When Co5Pt (Cm) is calculated with DFT (r2SCAN), the EFG tensor eigenvalue V_zz for Pt is -9.54 ×10²¹ V/m² and the asymmetry parameter of the electric field gradient at Pt is 0.57.
When Ti3IrS8 (R-3m, No. 166) is calculated with r2SCAN+rVV10, the EFG tensor eigenvalue V_zz for Ir is -19.6 ×10²¹ V/m² and the asymmetry parameter of the electric field gradient at Ir is 0.01.
When Zr3MnIr2 (P4/mmm, No. 123) is calculated with DFT (r2SCAN), the EFG tensor eigenvalue V_zz for Ir is -10.6 ×10²¹ V/m² and the asymmetry parameter of the electric field gradient at Ir is 0.00.
When Pd5PtSn4 (Immm, No. 71) is calculated with DFT (r2SCAN), the EFG tensor eigenvalue V_zz for Pt is 3.41 ×10²¹ V/m² and the asymmetry parameter of the electric field gradient at Pt is 0.81.
We ran DFT (r2SCAN) on FeB-type NdPt and found that its EFG tensor eigenvalue V_zz for Pt is -16.8 ×10²¹ V/m² and its asymmetry parameter of the electric field gradient at Pt is 0.88.
When Y5Ir2Au (I4/mcm, No. 140) is calculated with DFT (r2SCAN), the EFG tensor eigenvalue V_zz for Ir is -17.9 ×10²¹ V/m², the asymmetry parameter of the electric field gradient at Ir is 0.33, the abs(C_Q) for Ir is 354 MHz, the Ir NQR frequency ν_NQR (highest line) is 180 MHz, the EFG tensor eigenvalue V_zz for Au is -0.84 ×10²¹ V/m² and the asymmetry parameter of the electric field gradient at Au is 0.00.
We ran DFT (r2SCAN) on Pd3Ag3Au2 (Immm, No. 71) and found that its EFG tensor eigenvalue V_zz for Au is 1.59 ×10²¹ V/m², its asymmetry parameter of the electric field gradient at Au is 0.21, its abs(C_Q) for Au is 21.0 MHz and its Au NQR frequency ν_NQR (highest line) is 10.6 MHz.
When V2Ni5Pt2 (P-1, No. 2) is calculated with DFT (r2SCAN), the EFG tensor eigenvalue V_zz for Pt is 5.55 ×10²¹ V/m² and the asymmetry parameter of the electric field gradient at Pt is 0.76.